DFT results

compound & space group & method & result \\
\hline
BaCuIn & Pnma & r²SCAN & plasma frequency ω$_p$ 1.88 eV; RMS Fermi velocity 4.29 ×10⁵ m/s; product of resistivity and mean free path 65.0 ×10⁻¹⁶ Ω m²; smallest intraband plasma frequency 1.84 eV; maximum plasma frequency 1.91 eV; ρλ along the most favorable axis 63.5 ×10⁻¹⁶ Ω m² \\
YAl & Pm-3m & r²SCAN & plasma frequency ω$_p$ 3.78 eV; RMS Fermi velocity 6.29 ×10⁵ m/s; product of resistivity and mean free path 22.9 ×10⁻¹⁶ Ω m² \\
Ru$_2$Si$_2$Y & I4/mmm & r²SCAN & plasma frequency ω$_p$ 4.72 eV; RMS Fermi velocity 5.86 ×10⁵ m/s; product of resistivity and mean free path 13.4 ×10⁻¹⁶ Ω m²; smallest intraband plasma frequency 4.24 eV; maximum plasma frequency 5.54 eV; ρλ along the most favorable axis 9.92 ×10⁻¹⁶ Ω m² \\
Y2N & R-3m & r²SCAN+rVV10 & plasma frequency ω$_p$ 2.36 eV; RMS Fermi velocity 3.66 ×10⁵ m/s; product of resistivity and mean free path 33.5 ×10⁻¹⁶ Ω m²; smallest intraband plasma frequency 0.45 eV; maximum plasma frequency 2.87 eV; ρλ along the most favorable axis 22.7 ×10⁻¹⁶ Ω m² \\
La$_5$SSe$_5$ & C2/m & r²SCAN+rVV10 & plasma frequency ω$_p$ 3.38 eV; RMS Fermi velocity 5.86 ×10⁵ m/s; product of resistivity and mean free path 26.1 ×10⁻¹⁶ Ω m²; smallest intraband plasma frequency 2.72 eV; maximum plasma frequency 3.98 eV; ρλ along the most favorable axis 20.1 ×10⁻¹⁶ Ω m² \\
AgGa$_4$IrY$_2$ & Amm2 & r²SCAN & plasma frequency ω$_p$ 3.79 eV; RMS Fermi velocity 5.17 ×10⁵ m/s; product of resistivity and mean free path 18.7 ×10⁻¹⁶ Ω m²; smallest intraband plasma frequency 3.08 eV; maximum plasma frequency 4.60 eV; ρλ along the most favorable axis 13.1 ×10⁻¹⁶ Ω m² \\
AgAuLa & Pmma & r²SCAN & plasma frequency ω$_p$ 4.19 eV; RMS Fermi velocity 4.63 ×10⁵ m/s; product of resistivity and mean free path 14.3 ×10⁻¹⁶ Ω m²; smallest intraband plasma frequency 3.76 eV; maximum plasma frequency 4.59 eV; ρλ along the most favorable axis 11.4 ×10⁻¹⁶ Ω m² \\
Ag$_6$Cl$_{12}$Pt & R-3 & r²SCAN+rVV10 & plasma frequency ω$_p$ 0.74 eV; RMS Fermi velocity 1.18 ×10⁵ m/s; product of resistivity and mean free path 117 ×10⁻¹⁶ Ω m²; smallest intraband plasma frequency 0.18 eV; maximum plasma frequency 0.90 eV; ρλ along the most favorable axis 80.8 ×10⁻¹⁶ Ω m² \\
Ca$_6$Ga$_5$Zn & Cmmm & r²SCAN & plasma frequency ω$_p$ 5.51 eV; RMS Fermi velocity 7.89 ×10⁵ m/s; product of resistivity and mean free path 13.5 ×10⁻¹⁶ Ω m²; smallest intraband plasma frequency 4.82 eV; maximum plasma frequency 5.84 eV; ρλ along the most favorable axis 12.1 ×10⁻¹⁶ Ω m² \\
FePt$_6$Zr & P4/mmm & r²SCAN & plasma frequency ω$_p$ 2.98 eV; RMS Fermi velocity 3.33 ×10⁵ m/s; product of resistivity and mean free path 20.9 ×10⁻¹⁶ Ω m²; smallest intraband plasma frequency 2.94 eV; maximum plasma frequency 3.01 eV; ρλ along the most favorable axis 19.9 ×10⁻¹⁶ Ω m² \\
Ba2Cu3O2Se2 & I4/mmm & r²SCAN & plasma frequency ω$_p$ 1.72 eV; RMS Fermi velocity 2.92 ×10⁵ m/s; product of resistivity and mean free path 53.6 ×10⁻¹⁶ Ω m²; smallest intraband plasma frequency 0.16 eV; maximum plasma frequency 2.10 eV; ρλ along the most favorable axis 35.9 ×10⁻¹⁶ Ω m² \\
Ni$_6$SiTe$_2$ & I4mm & r²SCAN & plasma frequency ω$_p$ 3.72 eV; RMS Fermi velocity 3.73 ×10⁵ m/s; product of resistivity and mean free path 14.4 ×10⁻¹⁶ Ω m²; smallest intraband plasma frequency 2.22 eV; maximum plasma frequency 4.27 eV; ρλ along the most favorable axis 10.9 ×10⁻¹⁶ Ω m² \\
BaSrCu10 & Pmmm & r²SCAN & plasma frequency ω$_p$ 4.27 eV; RMS Fermi velocity 4.81 ×10⁵ m/s; product of resistivity and mean free path 15.3 ×10⁻¹⁶ Ω m²; smallest intraband plasma frequency 3.28 eV; maximum plasma frequency 5.53 eV; ρλ along the most favorable axis 10.0 ×10⁻¹⁶ Ω m² \\
Pd$_8$PtSb$_2$ & Immm & r²SCAN & plasma frequency ω$_p$ 4.13 eV; RMS Fermi velocity 4.55 ×10⁵ m/s; product of resistivity and mean free path 14.8 ×10⁻¹⁶ Ω m²; smallest intraband plasma frequency 3.71 eV; maximum plasma frequency 4.52 eV; ρλ along the most favorable axis 12.2 ×10⁻¹⁶ Ω m² \\
MnPd$_{14}$V & P4/mmm & r²SCAN & plasma frequency ω$_p$ 4.27 eV; RMS Fermi velocity 3.22 ×10⁵ m/s; product of resistivity and mean free path 11.2 ×10⁻¹⁶ Ω m²; smallest intraband plasma frequency 3.79 eV; maximum plasma frequency 4.50 eV; ρλ along the most favorable axis 10.1 ×10⁻¹⁶ Ω m² \\
In$_3$RhSc$_3$Si$_2$ & P-62m & r²SCAN & plasma frequency ω$_p$ 2.81 eV; RMS Fermi velocity 4.41 ×10⁵ m/s; product of resistivity and mean free path 28.6 ×10⁻¹⁶ Ω m²; smallest intraband plasma frequency 2.77 eV; maximum plasma frequency 2.87 eV; ρλ along the most favorable axis 23.9 ×10⁻¹⁶ Ω m² \\
Mg8Pd2Pt & Immm & r²SCAN & plasma frequency ω$_p$ 5.30 eV; RMS Fermi velocity 8.29 ×10⁵ m/s; product of resistivity and mean free path 15.2 ×10⁻¹⁶ Ω m²; smallest intraband plasma frequency 3.77 eV; maximum plasma frequency 6.11 eV; ρλ along the most favorable axis 11.9 ×10⁻¹⁶ Ω m² \\
AgF$_6$Na$_2$Pb & R3 & r²SCAN & plasma frequency ω$_p$ 1.78 eV; RMS Fermi velocity 2.59 ×10⁵ m/s; product of resistivity and mean free path 40.4 ×10⁻¹⁶ Ω m²; smallest intraband plasma frequency 1.70 eV; maximum plasma frequency 1.93 eV; ρλ along the most favorable axis 34.8 ×10⁻¹⁶ Ω m² \\
RbEu2F8 & C2/m & r²SCAN & plasma frequency ω$_p$ 0.41 eV; RMS Fermi velocity 0.30 ×10⁵ m/s; product of resistivity and mean free path 98.1 ×10⁻¹⁶ Ω m²; smallest intraband plasma frequency 0.06 eV; maximum plasma frequency 0.63 eV; ρλ along the most favorable axis 42.2 ×10⁻¹⁶ Ω m² \\
Hf$_2$NbRh & P4/mmm & r²SCAN & plasma frequency ω$_p$ 5.50 eV; RMS Fermi velocity 4.67 ×10⁵ m/s; product of resistivity and mean free path 8.21 ×10⁻¹⁶ Ω m²; smallest intraband plasma frequency 5.10 eV; maximum plasma frequency 6.21 eV; ρλ along the most favorable axis 6.67 ×10⁻¹⁶ Ω m² \\
S$_2$Sc$_4$Te & Cmcm & r²SCAN & plasma frequency ω$_p$ 2.35 eV; RMS Fermi velocity 2.71 ×10⁵ m/s; product of resistivity and mean free path 26.2 ×10⁻¹⁶ Ω m²; smallest intraband plasma frequency 1.80 eV; maximum plasma frequency 3.00 eV; ρλ along the most favorable axis 17.0 ×10⁻¹⁶ Ω m² \\
Br$_5$La$_4$S & C2/m & r²SCAN+rVV10 & plasma frequency ω$_p$ 1.70 eV; RMS Fermi velocity 3.69 ×10⁵ m/s; product of resistivity and mean free path 79.0 ×10⁻¹⁶ Ω m²; smallest intraband plasma frequency 0.42 eV; maximum plasma frequency 2.78 eV; ρλ along the most favorable axis 35.0 ×10⁻¹⁶ Ω m² \\
S$_3$SbSc$_4$ & P6$_3$/mmc & r²SCAN & plasma frequency ω$_p$ 3.43 eV; RMS Fermi velocity 3.94 ×10⁵ m/s; product of resistivity and mean free path 17.8 ×10⁻¹⁶ Ω m²; smallest intraband plasma frequency 1.63 eV; maximum plasma frequency 4.04 eV; ρλ along the most favorable axis 13.1 ×10⁻¹⁶ Ω m² \\
YSc2Ag6 & C2/m & r²SCAN & plasma frequency ω$_p$ 3.10 eV; RMS Fermi velocity 4.01 ×10⁵ m/s; product of resistivity and mean free path 22.9 ×10⁻¹⁶ Ω m²; smallest intraband plasma frequency 3.06 eV; maximum plasma frequency 3.14 eV; ρλ along the most favorable axis 22.4 ×10⁻¹⁶ Ω m² \\
Ba2PtSn3 & Pmm2 & r²SCAN & plasma frequency ω$_p$ 2.64 eV; RMS Fermi velocity 4.45 ×10⁵ m/s; product of resistivity and mean free path 33.2 ×10⁻¹⁶ Ω m²; smallest intraband plasma frequency 2.04 eV; maximum plasma frequency 3.26 eV; ρλ along the most favorable axis 24.3 ×10⁻¹⁶ Ω m² \\
Ge$_6$Rh$_7$Y$_4$ & Im-3m & r²SCAN & plasma frequency ω$_p$ 2.83 eV; RMS Fermi velocity 3.13 ×10⁵ m/s; product of resistivity and mean free path 20.8 ×10⁻¹⁶ Ω m² \\
Al$_4$GaPd$_3$Sr$_2$ & P-4m2 & r²SCAN & plasma frequency ω$_p$ 4.65 eV; RMS Fermi velocity 5.43 ×10⁵ m/s; product of resistivity and mean free path 13.4 ×10⁻¹⁶ Ω m²; smallest intraband plasma frequency 3.23 eV; maximum plasma frequency 5.22 eV; ρλ along the most favorable axis 10.6 ×10⁻¹⁶ Ω m² \\
Sc4Ir2Zn & R-3m & r²SCAN & plasma frequency ω$_p$ 3.77 eV; RMS Fermi velocity 3.92 ×10⁵ m/s; product of resistivity and mean free path 14.1 ×10⁻¹⁶ Ω m²; smallest intraband plasma frequency 3.54 eV; maximum plasma frequency 3.88 eV; ρλ along the most favorable axis 13.4 ×10⁻¹⁶ Ω m² \\
Th8In & I4/mmm & r²SCAN & plasma frequency ω$_p$ 4.30 eV; RMS Fermi velocity 4.09 ×10⁵ m/s; product of resistivity and mean free path 12.0 ×10⁻¹⁶ Ω m²; smallest intraband plasma frequency 4.29 eV; maximum plasma frequency 4.30 eV; ρλ along the most favorable axis 11.8 ×10⁻¹⁶ Ω m² \\
Ga$_9$Pd$_4$Sc$_{11}$ & Cmmm & r²SCAN & plasma frequency ω$_p$ 2.78 eV; RMS Fermi velocity 3.30 ×10⁵ m/s; product of resistivity and mean free path 24.1 ×10⁻¹⁶ Ω m²; smallest intraband plasma frequency 1.60 eV; maximum plasma frequency 4.04 eV; ρλ along the most favorable axis 13.1 ×10⁻¹⁶ Ω m² \\
Au$_6$Ca$_5$Mg & Immm & r²SCAN & plasma frequency ω$_p$ 4.98 eV; RMS Fermi velocity 5.78 ×10⁵ m/s; product of resistivity and mean free path 13.4 ×10⁻¹⁶ Ω m²; smallest intraband plasma frequency 4.29 eV; maximum plasma frequency 5.75 eV; ρλ along the most favorable axis 10.8 ×10⁻¹⁶ Ω m² \\
AuBaMg$_4$ & Pmma & r²SCAN & plasma frequency ω$_p$ 3.74 eV; RMS Fermi velocity 4.83 ×10⁵ m/s; product of resistivity and mean free path 19.3 ×10⁻¹⁶ Ω m²; smallest intraband plasma frequency 2.33 eV; maximum plasma frequency 4.66 eV; ρλ along the most favorable axis 13.1 ×10⁻¹⁶ Ω m² \\